r2SCAN+rVV10 run on SrZnO₂ (Pnma), (102) slab finished: surface energy = 1.35 J/m2
r2SCAN run on anti-bixbyite Mg₃N₂ finished: depth of the self-trapped hole's level = 0.63 eV, hole self-trapping energy = 0.12 eV
LDA run on AlSbO3 (R3m) finished: bulk modulus = 127 GPa
r2SCAN+U+rVV10 run on MnO2 (I4/m) finished: elongation of the equilibrium shape = 1.57, flatness of the equilibrium shape = 1, share of the equilibrium shape on its main form of face = 38 %, mean surface energy of the equilibrium shape = 1.34 J/m², formation energy of a 5 nm particle = -1.696 eV per atom, sphericity of the equilibrium shape = 0.91
r2SCAN run on ZrSnF6 (P2/c) finished: bulk modulus = 39 GPa
r2SCAN+rVV10 run on Ta₂Mo₃Si (P6₃/mmc), (21-30) slab finished: work function = 3.99 eV
the study of doping limits (r2SCAN, against HSE06's band edges) run on Mg3Al14O24 (Cm) finished: n-type doping limit below the conduction-band bottom = 1.40 eV, p-type doping limit above the valence-band top = 2.47 eV
TASK run on MgSnN2 (Pna21) finished: calculated excess of the least direct gap over the band gap in TASK = 0.00 eV
the study of doping limits (r2SCAN, against HSE06's band edges) run on ordered Mg₀.₇₅Zn₀.₂₅Te (P-43m) finished: n-type doping limit below the conduction-band bottom = 0.20 eV
r2SCAN run on Hf₄ZnN₂ (Cmcm), neutral missing nitrogen atom finished: change of the net moment by a vacancy = 0.00 μB
r2SCAN run on Lu₂Cu₂Sn (P4/mbm), (100) slab finished: work function = 3.35 eV
r2SCAN run on CuHgTe2 (I-42d), (110) surface finished: work function = 5.34 eV